formula; space group; functional; result
Sr3Ir2Sn2; Pbcm; DFT (r2SCAN); Fermi-level DOS including spin-orbit effects 0.37 per eV per atom
Rb3TaPoSe3; R3m; r2SCAN+rVV10; "basal-plane hole effective mass 3.3 m_0; c-axis hole mass mh,c 1.6 m_0"
AgBe4SbO7; P63mc; DFT (r2SCAN); "convex hull distance ΔE_hull 0.0 meV/atom; cohesive energy per atom 5.40 eV atom⁻¹; ρ 5.47 g/cc; SOC-corrected formation energy -2.284 eV atom⁻¹"
Ag3PuF8; C2/m; r2SCAN+U; "magnitude of ms(Pu) with SOC 3.41 μB; net spin moment with SOC 2.93 μB per formula unit"
Sc4PdGaAl2; R-3m; DFT (r2SCAN); "plasma energy 3.33 eV; vF,rms 3.89 ×10⁵ m/s; resistivity–mean free path product (ρλ) 17.9 ×10⁻¹⁶ Ω m²; ħω_p,min 3.03 eV; plasma frequency along the direction where it is highest 3.47 eV; ρλ product along the best axis 16.5 ×10⁻¹⁶ Ω m²"
NbWO4; Cmmm; r2SCAN+U; "effective electron mass in the b direction 0.49 m_0; me* along c 0.79 m_0; electron effective mass along [100] 32 m_0"
TiFe3C; Pm-3m; DFT (r2SCAN); electric field gradient Vzz at C 0.01 ×10²¹ V/m²
Ag2TaBr8; P2/m; r2SCAN+rVV10; "real part of the dielectric function at 633 nm 6.1; imaginary dielectric function ε2(633 nm) 4.1"
RbAu2In2; C2/m; DFT (r2SCAN); "absorptive part of the interband relative permittivity at 3 eV 7.6; absorptive part of the interband relative permittivity at 5 eV 3.5"
C6H10O5; P21; r2SCAN+rVV10 shifted to the HSE06 gap; "refractive index nb at 589 nm 1.56; principal index of refraction at λ = 589 nm with vibration direction 12° from c 1.57; n (λ = 589 nm, E at 14° to a) 1.64"
CaYAuZn; P4mm; DFT (r2SCAN); "CIE 1976 lightness 75; redness (a*) 5; b* 8; metric chroma C*ab 10"
NaLi2MnO4; Pmn21; r2SCAN+U; m(Mn) 1.58 μB